crystal & space group & case & method & remark & result \\
\hline
La2Mg4PdPt & No. 38 & (010) surface, 8.5 Å film & SevenNet-0 (machine-learned potential) & - & surface energy γ 0.71 J m-2 \\
YAlN2 & Pna21 & - & DFT-LDA & - & m_e* 0.84 m₀ \\
AlCd2In3O8 & No. 166 & Sn atom occupying an In lattice site, 1 in 6 & r2SCAN meta-GGA & - & unit cell dimension a 6.453 Å; lattice constant c 15.20 Å; mean dopant-site bond length (CN = 6) 2.094 Å; volume change per atom 0.651 % \\
Ba4F4Na4S3Se & No. 107 & - & Hartree-Fock & doubtful: it includes the strain energy of another functional's geometry & E_mix (ref. BaNaSeF and BaNaSF, both P4/nmm) 2.294 meV atom⁻¹ \\
Mo4Ta2W3 & No. 164 & Fe atom occupying a Mo lattice site (next to 1 Mo, 3 Ta and 4 W), 1 in 16 & PET-OMat-S (machine-learned potential) & - & substitution energy 0.92 eV \\
Co8Pd & No. 139 & Ru atom occupying a Co lattice site (next to 10 Co and 2 Pd), 1 in 24 & GGA-PBEsol & - & near-Fermi-level density of states (DOS, window half-width ≈ 0.4 eV) 1.167 states/eV per atom; DOS spin polarization near E_F -48.36 %; max. atomic spin moment m_s 1.775 μB \\
Pb8Sc5Zr3 & No. 8 & - & r2SCAN meta-GGA & - & volumetric mass density 8.966 g/cm3; mean nearest-neighbour distance 2.944 Å; unit cell dimension a 11.81 Å; unit-cell edge length b 8.705 Å; lattice constant c 7.768 Å; cell angle beta (conventional cell) 90.44 deg \\
Ag5HfMg4 & No. 123 & (101) surface, 6.3 Å film & GGA-PBEsol & - & surface energy γ 1.30 J m-2 \\